Simulation summary

KNi2Ga9 [P6/mmm], (20-21) surface, no spin
functional: r2SCAN meta-GGA
work function: 4.02 eV

Y2Mo3Ge4 [P21/c], (100) surface
functional: r2SCAN meta-GGA
work function: 4.11 eV

hexagonal MnOs3(0001) [P63/mmc, #194]
functional: r2SCAN meta-GGA
work function: 5.01 eV

tetragonal Hf2ZnSb3(001) [P-4m2, #115]
functional: r2SCAN meta-GGA
work function: 4.61 eV

double perovskite Ba2YIrO6(111)
functional: r2SCAN meta-GGA
work function: 1.59 eV

orthorhombic Mn2Co(010) [Cmcm, #63]
functional: r2SCAN meta-GGA
work function: 4.41 eV

trigonal ScCu2P2(0001) [P-3m1, #164]
functional: r2SCAN meta-GGA
work function: 5.24 eV

orthorhombic Sr3Rh8B6(113) [Fmmm, #69]
functional: r2SCAN meta-GGA
work function: 3.01 eV

hexagonal Co2Si3(11-23) [P63/mmc, #194], non-spin-polarized
functional: r2SCAN meta-GGA
work function: 4.58 eV

cubic Hf2TcAl(111) [Fm-3m, #225]
functional: r2SCAN meta-GGA
work function: 4.10 eV

tetragonal Zr2Pd3Cd(110) [P4mm, #99]
functional: r2SCAN meta-GGA
work function: 4.26 eV

B2 ScAg(110) [Pm-3m, #221]
functional: r2SCAN meta-GGA
work function: 3.66 eV

L21 Ni2VAl(111), non-spin-polarized
functional: r2SCAN meta-GGA
work function: 4.56 eV

trigonal Ag3In2(10-11) [P-3m1, #164]
functional: r2SCAN meta-GGA
work function: 4.18 eV

D023-ZrGa3 [I4/mmm], (112) surface
functional: DFT-LDA
work function: 4.41 eV

tetragonal CsSn2Bi2(001) [I4/mmm, #139]
functional: r2SCAN+rVV10
work function: 2.30 eV

A15 Nb3Sb(210)
functional: r2SCAN meta-GGA
work function: 4.11 eV

monoclinic Fe3Pd4(31-1) [C2/m, #12]
functional: r2SCAN meta-GGA
work function: 4.68 eV

rhombohedral Ta2Fe3Ge(10-17) [R-3m, #166]
functional: r2SCAN meta-GGA
work function: 4.08 eV

monoclinic Pb6Se5(11-2) [C2/m, #12]
functional: r2SCAN+rVV10
work function: 3.74 eV

hexagonal Tb (terbium metal) [P63/mmc, #194], (10-10) surface plane
functional: r2SCAN+rVV10
work function: 3.36 eV
experiment: Tb (hcp, P63/mmc): work function = 3.09 eV (photoelectric)

Fe8Si [I4/mmm], (001) surface
functional: r2SCAN meta-GGA
work function: 4.80 eV

tetragonal Nb4Fe4Si7(211) [I4/mmm, #139]
functional: r2SCAN meta-GGA
work function: 4.25 eV

Ba2CuGeSi2 [Fmmm], (111) surface
functional: r2SCAN meta-GGA
work function: 2.67 eV